Simulation summary

r2SCAN+SOC predicts that a Ga atom occupying a B lattice site (Ga_{B}) in B1 Ca1 Ni4 (#191) (substitution level 1/6) has a substitution energy E_sub of 1.3 eV.
vdW-DF-cx predicts that a (001) slab of Au4 Cu2 Zn3 (slab thickness of about 12 Å, indexed in the ordered cell, Au atoms nearest the surface replaced with Cd) has a density of states within about 0.2 eV of the Fermi energy of 0.301 states/eV per atom.
TM gives a Si atom occupying a Sb lattice site (Si_{Sb}) in Ag2 Na4 P1 Sb1 (#38) (substitution level 1/4) a total spin moment ms of the cell of 0.996 Bohr magnetons and a maximum local spin moment of 0.146 Bohr magnetons.
MACE-MPA-0 (machine-learned potential) gives Pb3 Se1 Sn2 Te4 (#139) a formation energy per atom of -0.4 eV atom⁻¹.
DFT-LDA predicts that an As atom occupying a S lattice site (As_{S}) (site 2 of 4) in Ga5 In3 S4 Se4 (#1) (substitution level 1/8) (remark: doubtful: it includes the strain energy of another functional's geometry) has a substitution energy E_sub of 1.9 eV.
HSE predicts that a (100)-oriented surface of Ag3 Cl4 Li1 (#121) (14.5 Å thick film) has a theoretical direct band gap of 3.384 eV.
r²SCAN gives a (101) film of Nb5Ga3 (about 11 Å thick) a density of states within about 0.2 eV of the Fermi energy of 0.803 states/eV per atom.
r²SCAN predicts that Au substituting for Rh in TiRh3 (Pm-3m) (1 in 24) has a substitution energy E_sub of 0.3 eV.
r²SCAN predicts that a (001)-oriented surface of Ag1 Ba2 O4 (#139) (6.4 Å thick film) has an average distance from each atom to its closest neighbor of 2.265 Å, a separation of the film's two opposite outermost atomic planes of 4.082 Å and a shortest interatomic distance d_min of 2.041 Å.
r²SCAN gives a neutral In vacancy (site 2 of 2) in Y3Sc3In2N8 (Pm) (32-atom cell) (remark: doubtful: the moment doesn't fit the electron count, so bands are partly filled on this k-mesh) a total spin moment ms of the cell of 2.712 Bohr magnetons and a maximum local spin moment of 0.475 Bohr magnetons.
BEEF-vdW gives a (10-10) slab of Ga2 Mg6 Mn1 (thickness: approx. 14 Å, indexing: ordered cell) (remark: not the ground state) a magnetic moment of 0.4 μB per atom.
HSE predicts that a neutral Pt vacancy in NbCo4Pt (F-43m) (24-atom cell) has a density of states within about 0.4 eV of the Fermi energy of 0.432 states/eV per atom, a degree of spin polarisation around EF of -33.99 %, a total spin moment ms of the cell of 25.88 Bohr magnetons and a maximum local spin moment of 2.060 Bohr magnetons.